Si3H8_ads → SiH3SiH2SiH2_ads + H_ads on silicon-terminated TiSi2(111) with the C54 structure by rev-vdW-DF2 (remark: not checked against measurements) -> ΔE of reaction with adsorbates at infinite separation -0.41 eV